* elemental silicon (Si), substitutional arsenic atom (As_Si), net charge +1 per defect, number density 1 x 10^20/cm^3, scattering by free charge carriers excluded: HSE06 (partly with r2SCAN force constants) + T-matrix and Boltzmann transport (remark: the same calculation in r2SCAN missed its lab check on dopants that give free carriers) κL (300 K, defect mass perturbation only) 108 W/m-K, LTC at 300 K with the defect modelled solely by changes in interatomic force constants 167 W/m-K